DFT results

We ran rev-vdW-DF2 on ordered W₀.₇₅Mo₀.₂₅Se₁.₅Te₀.₅ [#25] (remark: doubtful) and found that its hole effective mass (harmonic mean over directions) is 0.628 m_e.
When ordered Cd₀.₇₅Zn₀.₂₅S₀.₅Te₀.₅ [#156] is calculated with SevenNet-0 (machine-learned potential), the enthalpy of formation is -0.55 eV/atom.
We ran LDA on Cs3TlF6 [I4/mmm] and found that its calculated energy band gap is 3.14 eV.
When Ir₅Co [#38] (AFM ↑↓↑↓) is calculated with r²SCAN, the magnetic moment is 0.00 μB/atom.
We ran SCAN+rVV10 on CaSe₂ [#58] and found that its volume per atom is 28.7 Å3/atom.
When KBaMo6Se6 [P-6] is calculated with HSE06, the enthalpy of formation is -0.89 eV/atom.
When pyrite-type GeN₂ is calculated with r²SCAN, the volume per atom is 8.6 Å3/atom.
When Ti₂Sn [#194] is calculated with LDA (VWN), the calculated energy band gap is 0.00 eV.
When CdPb3Se4 [I-42m] is calculated with MACE-MPA-0 (machine-learned potential), the softest optical mode frequency at q = 0 (negative if unstable) is 15.41 cm-1.
We ran r²SCAN on Ba3SrPb2O6 [P-3m1] and found that its electron effective mass is 0.56 m_e.
We ran r²SCAN on PbAg₂IrF₈ [#10] and found that its calculated energy band gap is 0.00 eV.
We ran r²SCAN on Zr₃Ta₅N₈ [#38] and found that its enthalpy of formation is -1.45 eV/atom.